Benchmark for antiperovskite Sc3AlC

### Lattice constant a
| source | value | notes |
|---|---|---|
| r²SCAN | 4.502 Å | calculated |
| GGA-PBE | 4.512 Å | calculated |
| GGA-PBEsol | 4.471 Å | calculated |
| measured | 4.48 Å | perovskite |